First-principles data

Task: estimate the r²SCAN result for a (110) film of PdCd (about 11 Å thick, with Zn for the outermost Cd).
Answer: vacuum work function 4.2 eV

Task: estimate the SevenNet-l3i5 (machine-learned potential) result for monoclinic MgCa<sub>5</sub>TeS<sub>5</sub> (Cm).
Answer: E<sub>f</sub> -1.9 eV per atom

Q: What does EV93 give for the (0001) face of rhombohedral Al<sub>2</sub>CuAg<sub>2</sub> (R-3m) (10.7 Å film) (remark: doubtful)?
A: The vacuum work function is 3.9 eV.

Q: What does MACE-MPA-0 (machine-learned potential) give for orthorhombic ordered LaCuAl<sub>0.5</sub>Ga<sub>2.5</sub> (Amm2)?
A: The bulk modulus K is 72 GPa.

Q: What does r²SCAN+rVV10 give for Bi<sub>S</sub> in trigonal Cd<sub>5</sub>MgSTe<sub>5</sub> (P3m1) (1 in 4)?
A: The net magnetic moment of the simulation cell (spin only) is 1 μB and the highest spin magnetic moment among all atomic sites is 0.303 μB.

Task: estimate the r²SCAN result for Sc<sub>Ca</sub> in rhombohedral MgCaLi<sub>2</sub>Cl<sub>6</sub> (R3) (1 in 4).
Answer: cell length a 6.454 Å, unit-cell parameter c 17.79 Å, average of the 6 shortest interatomic distances from the doping site 2.627 Å and ΔV/V (per-atom volumes) -1.118 %

Q: What does PBEsol give for the (010) face of orthorhombic CuPt<sub>6</sub>Co<sub>5</sub> (Cmmm) (11.4 Å film)?
A: The vacuum work function is 5.3 eV.

Task: estimate the r²SCAN result for the (001) face of monoclinic Sn<sub>3</sub>Se<sub>4</sub> (C2/m) (6.2 Å film).
Answer: valence band maximum below the vacuum level 5.1 eV

Task: estimate the r²SCAN result for Cd3SnPb2As3Sb3 (Cm).
Answer: V/N 33 Å3/atom

Task: estimate the PBEsol result for Fe3Al2B2 (Cmmm).
Answer: V/N 10 Å3/atom

Task: estimate the r²SCAN-L result for orthorhombic Hf₂WIrO₈ (Cmm2).
Answer: density of states N(E) averaged over approximately E<sub>F</sub> ± 0.4 eV 0.188 states/eV per atom

Task: estimate the r²SCAN result for the (010) face of monoclinic ordered Ga<sub>0.6</sub>Al<sub>0.4</sub>P<sub>0.8</sub>Sb<sub>0.2</sub> (Cm) (3.9 Å film).
Answer: E<sub>vac</sub> − E<sub>CBM</sub> 3.6 eV

Q: What does HSE06 give for the (110) surface of V3W (Fm-3m) (8.5 Å film)?
A: The density of states N(E) averaged over approximately E<sub>F</sub> ± 0.2 eV is 0.840 states/eV per atom.

Task: estimate the PBEsol result for orthorhombic Cu<sub>3</sub>NiRu<sub>3</sub> (Fmm2).
Answer: V/N 12 Å3/atom

Task: estimate the r²SCAN+rVV10 result for Ge substituting for O in Ca4IrO6 (R-3c) (1 in 24).
Answer: net magnetic moment of the simulation cell (spin only) 2 μB and highest spin magnetic moment among all atomic sites 0.446 μB

Task: estimate the PBEsol result for orthorhombic MgGe<sub>2</sub>SnSe<sub>4</sub> (Cmmm).
Answer: V/N 23 Å3/atom